First-principles data

We ran r²SCAN with a full core hole on a hydroxyl's O at interstitial H (charge +1) in amorphous In-Ga-Zn oxide (In:Ga:Zn = 2:3:1) (remark: such values missed their lab check; a learned potential made the glass; some sites aren't minima in HSE06; some sites include a lasting rearrangement of the glass) and found that its O K-edge NEXAFS centroid shift from the defect-free reference at the same atom, averaged over 6 sites with 3 In nearest neighbors is 0.92 eV, its shift in the centre of gravity of the O K-edge absorption with respect to the same atom in the absence of the defect, mean across the 9 sites with 1 In and 1 Ga bonded neighbours is 0.90 eV, its shift in the centre of gravity of the O K-edge absorption with respect to the same atom in the absence of the defect, mean across the 3 sites with 1 In and 2 Ga bonded neighbours is 1.19 eV and its average defect-induced shift in the spectral centroid of the O K edge, same atom with and without the defect, for the 4 absorbing sites bonded to 1 In, 1 Ga and 1 Zn is 0.82 eV.

When a hydroxyl's O at interstitial H (charge +1) in amorphous gallium zinc oxide with an atomic Ga:Zn ratio of 1:5 is calculated with LAK with a full core hole on r²SCAN geometries (remark: such values missed their lab check; a learned potential made the glass; some sites include a lasting rearrangement of the glass), the O K-edge absorption centroid shift relative to the same atom without the defect, averaged over 28 sites is 0.89 eV, the defect-induced shift of the O K-edge XAS centroid for the same atom (lowest of 28 sites) is 0.50 eV, the highest value over 28 sites of the oxygen K-edge X-ray absorption centroid shift, referenced to the same atom without the defect is 1.42 eV, the 1σ scatter of the O K-edge XAS center-of-gravity shift over 28 sites is 0.24 eV, the shift in the centre of gravity of the O K-edge absorption with respect to the same atom in the absence of the defect, mean across the 5 sites with 1 Ga and 2 Zn bonded neighbours is 0.89 eV and the O K-edge NEXAFS centroid shift from the defect-free reference at the same atom, averaged over 19 sites with 3 Zn nearest neighbors is 0.87 eV.

We ran LAK with a full core hole on r²SCAN geometries on the O atom (of those within 4 Å) whose 1s level changes most at an O vacancy (charge +2) in amorphous indium gallium oxide with an atomic In:Ga ratio of 1:5 (remark: such values missed their lab check; a learned potential made the glass; some sites aren't minima in HSE06; most sites include a lasting rearrangement of the glass) and found that its shift in the centre of gravity of the O K-edge absorption with respect to the same atom in the absence of the defect, mean across the 4 sites with 2 In and 2 Ga bonded neighbours is -0.21 eV and its shift in the centre of gravity of the O K-edge absorption with respect to the same atom in the absence of the defect, mean across the 6 sites with 1 In and 2 Ga bonded neighbours is -0.15 eV.

We ran r²SCAN with half a core hole on the O atom (of those within 4 Å) whose 1s level changes most at an O vacancy (charge +2) in a-InGaZnO (In:Ga:Zn = 1:4:1) (remark: such values missed their lab check; a learned potential made the glass; most sites include a lasting rearrangement of the glass) and found that its shift in the centre of gravity of the O K-edge absorption with respect to the same atom in the absence of the defect, mean across the 3 sites with 1 Ga and 2 Zn bonded neighbours is 0.07 eV, its shift in the centre of gravity of the O K-edge absorption with respect to the same atom in the absence of the defect, mean across the 3 sites with 2 In and 2 Ga bonded neighbours is -0.34 eV, its shift in the centre of gravity of the O K-edge absorption with respect to the same atom in the absence of the defect, mean across the 5 sites with 1 In and 2 Ga bonded neighbours is 0.16 eV and its average defect-induced shift in the spectral centroid of the O K edge, same atom with and without the defect, for the 3 absorbing sites bonded to 1 In, 1 Ga and 1 Zn is -0.31 eV.

When the O atom (of those within 4 Å) whose 1s level changes most at an O vacancy (charge 0) in amorphous indium zinc oxide with an atomic In:Zn ratio of 1:3 is calculated with r²SCAN with a full core hole (remark: such values missed their lab check; a learned potential made the glass; most sites may ionize in a larger cell; some sites aren't minima in HSE06; some sites include a lasting rearrangement of the glass), the shift in the centre of gravity of the O K-edge absorption with respect to the same atom in the absence of the defect, mean across the 11 sites with 1 In and 3 Zn bonded neighbours is -0.01 eV and the O K-edge NEXAFS centroid shift from the defect-free reference at the same atom, averaged over 7 sites with 4 Zn nearest neighbors is -0.06 eV.